substrate-free ZrO$_{2}$ film 8 cation layers thick, cut parallel to the (110) plane of the monoclinic P21/c crystal, with 5 H2O taken up on each face per 39 Å² cell by one-shot HSE06 on r²SCAN+rVV10 orbitals and geometries (remark: not checked against measurements; some molecules are loosely bound and turn easily; sensitive to the arrangement of H) -> ionisation energy change ΔIE from the bare film (bulk band-edge reference, two-face average) 0.68 eV